Calculated properties

HfN [Fm$\bar{3}$m, cubic], dissolved Sn, rich limits set by the pure elements or spontaneous vacancies, ignoring other compounds by r2SCAN (remark: this method missed its lab check) -> equilibrium E$_{a}$ for Hf-vacancy-assisted diffusion from the ground-state site, Hf-rich 4.50 eV, Hf-rich equilibrium activation enthalpy of diffusion via V_N, with its most stable site as the zero of energy 4.18 eV, N-rich equilibrium activation enthalpy of diffusion via V_Hf, with its most stable site as the zero of energy 3.61 eV, equilibrium E$_{a}$ for N-vacancy-assisted diffusion from the ground-state site, N-rich 6.84 eV
monoclinic HfO$_{2}$, N$_{\mathrm{O}}$ defect, on the 4e site with 3 Hf + 1 O neighbours at a mean 2.19 Å, with the pure elements as reservoirs by HSE06 (remark: an unsure finite-size correction; not checked against measurements) -> ΔE$_{f}$(q = +5) with the Fermi energy at the VBM -0.74 eV
ZnSnO$_{3}$ in non-crystalline form, reaction Zn-O + HF → Zn-F + H-O of one molecule with one Zn-O bond, at one 2.09 Å bond picked as typical, with the attacked Zn bonded to 5 O, and the leaving O to 2 Sn and 1 Zn at angles of 97° and 122° to the bond by PBE0-D3(BJ) on r2SCAN+rVV10 geometries (remark: a learned potential made the glass) -> calculated supercell bandgap at the Γ point prior to insertion of the molecule 3.16 eV
amorphous SiO2 with 1.4 free OH per nm², one impact of a neutral 50 eV Ar atom, incident at 75° from the normal, on a line that passes 1.09 Å from O 0.7 Å below the top and 0.87 Å from Si 1.7 Å below the top, slab at 0 K, depths below the host's highest atom, negative above it by r2SCAN molecular dynamics (remark: the total energy wasn't well conserved; one trajectory, not a mean; a learned potential made the glass) -> rise in potential energy 0.8 fs into the simulation -0.01 eV, rise in potential energy 5 fs into the simulation -0.01 eV, rise in potential energy 9.2 fs into the simulation -0.02 eV, rise in potential energy 13.4 fs into the simulation -0.03 eV, rise in potential energy 17.6 fs into the simulation -0.04 eV, rise in potential energy 21.7 fs into the simulation -0.04 eV
Pd solute at the Σ17 (530)[001] symmetrical tilt GB in bcc Mo, one solute atom per 0.87 nm² by r2SCAN (remark: only its sign was checked against measurements) -> free-surface minus interface segregation energy per solute atom (Rice-Wang, negative = embrittling), with the most stable site on either fracture surface -0.76 eV, change in ideal work of separation per area, solute in its most stable free-surface site on either side -0.14 J/m²
the aqueous cleavage of the Ge-Si bond of GeH(SiH3)2-SiH3 (a cluster model of SiGe) by F⁻ with NH4⁺, 3 further explicit waters, etchant at 1 mol/L, its parts already together, direct path with no adduct by ωB97M-V/C-PCM//B3LYP-D4 (remark: this method missed its lab check; ωB97M-V's barriers for Ge and SiGe are far above those from measured etch rates) -> ΔG‡ at 25 °C (maximum rise in G from the reactants or any prior minimum) 177.7 kJ/mol, log₁₀(k$_{TST}$/s⁻¹) per bond (25 °C, [preassociated etchant] = 1 M) -18.3
amorphous SiO$_{2}$ containing one OH for every six silicon atoms (simulated as Si$_{36}$O$_{75}$H$_{6}$), one Cl2 molecule, at one cell's bottleneck, centred 0.73 Å from the nearest atom of the undisturbed glass, closest contact Cl to H 2.31 Å by PBE0-D3(BJ) on r2SCAN+rVV10 geometries (remark: not checked against measurements; the glass is a bond-switching model) -> permeation barrier (highest point on the lowest-barrier path through the glass, relative to the free gas) 0.96 eV, percolation barrier for diffusion through the glass, measured from the deepest site 1.27 eV
pre-reactive complex for gas-phase ligand exchange between BHCl$_{2}$ and AlH$_{3}$ to form BH$_{2}$Cl and AlH$_{2}$Cl, singlet by ωB97X-D3(BJ) -> B-Cl bond length (bond that breaks during the reaction) 1.79 Å, MBO of the B–Cl bond that breaks in the reaction 1.24, Al-H bond length (bond that breaks during the reaction) 1.75 Å, MBO of the Al–H bond that breaks in the reaction 0.42, B-H internuclear distance for the bond formed in going from reactants to products 1.30 Å, Mayer bond index of the B-H bond that the reaction creates 0.52
Si$_{32}$P$_{4}$O$_{74}$ model of phosphosilicate glass with one phosphorus atom per eight silicon atoms, reaction P=O + H2 → P(H)-OH of one molecule with one P=O bond, at one 1.45 Å bond picked as typical, with the attacked P bonded to O at 1.45, O at 1.57, O at 1.58 and O at 1.58 Å, and the double bond's O to 1 P by r2SCAN+rVV10 (remark: the glass is a bond-switching model) -> zero-point contribution to the precursor-state energy (referenced to the gas-phase molecule and pristine glass) 0.08 eV, ZPE correction to the TS energy (relative to the gas-phase molecule and the empty glass) 0.14 eV, ZPE-corrected minus uncorrected reaction energy (both measured from the free gas and the empty glass) 0.32 eV
reaction Ru(C6H6)(chd)* → Ru(cyclo[CH2CHCHCHCHCH])(C6H6)* + H* on Al-terminated RuAl(100) precovered with 6.2 CH3 per nm², 1.61 nm² cell, chd: 1,3-cyclohexadiene by harmonic transition-state theory on rev-vdW-DF2 (remark: this method missed its lab check on clean surfaces' barriers; any barrier to entering the layer is left out; may be too fast, as any rise to the separated fragments isn't counted) -> log10 of the unblocked reaction probability per gas-surface encounter at 300 °C (no blocking by the layer) -5.5
gaseous V(SiMe3)Cl3⁺, triplet, rearranged, cation of: trichloro(trimethylsilyl)vanadium by ωB97X-D3(BJ) -> zero point energy (ZPE) 3.176 eV
monoclinic ZrO2 [P21/c], Co on Zr's site, charge +2, spin 5/2, about C1 symmetry, nucleus: Co with 6 O at 1.73 to 2.18 Å, part of the defect and with the most spin by PBEsol on HSE06 geometries (remark: not checked against measurements; a lower, rearranged state exists; the ground state is unsure; another electronic state than HSE06's) -> ⁵⁹Co nuclear quadrupole coupling constant 63.1 MHz
ZB GaAs, nearest-neighbor B$_{\mathrm{Ga}}$–Ga$_{\mathrm{As}}$ pair, charge -1, spin 1/2, about Cs symmetry, nucleus: As with 4 Ga at 2.45 to 2.46 Å, 4.1 Å from the atom with the most spin, mean of 2 alike by PBEsol on HSE06 geometries (remark: rough, as it's sensitive to the k-mesh) -> ⁷⁵As nuclear quadrupole coupling constant -13.9 MHz
product complex for the gas-phase ligand-exchange reaction TaCl$_{5}$ + Ga(CH$_{3}$)$_{3}$ → Ta(CH$_{3}$)Cl$_{4}$ + Ga(CH$_{3}$)$_{2}$Cl, singlet by ωB97X-D3(BJ) -> Ta-Cl bond length (bond that breaks during the reaction) 2.53 Å, MBO of the Ta–Cl bond that breaks in the reaction 0.63, Ga-C bond length (bond that breaks during the reaction) 3.79 Å, MBO of the Ga–C bond that breaks in the reaction 0.00, Ta-C internuclear distance for the bond formed in going from reactants to products 2.17 Å, Mayer bond index of the Ta-C bond that the reaction creates 1.11
Gd(Hf) substitutional point defect at the 180° domain wall with (110) wall plane in FE orthorhombic Pca2_1 Hf$_{0.5}$Zr$_{0.5}$O$_{2}$, with the tetragonal pattern reversed and the polar layers in register, cations ordered in planes that alternate along c, charge -1, defect at (0, 0, 0) of the non-polar parent's cell, one defect per 74 Å² of wall by r2SCAN on r2SCAN+rVV10 geometries (remark: not checked against measurements; uncorrected for its images' field, which can attract the wall) -> defect–wall interaction energy, with attraction counted as positive 0.052 eV, defect energy offset between the two domains, magnitude 0.000 eV
diffusion of the pair of substitutional Mo and a vacancy on Al sites along the Σ5 (210)[001] symmetric tilt grain boundary in L12 Al3Sc by RPBE (remark: not checked against measurements) -> point-defect segregation energy from bulk Al$_{3}$Sc (negative if exothermic) -1.17 eV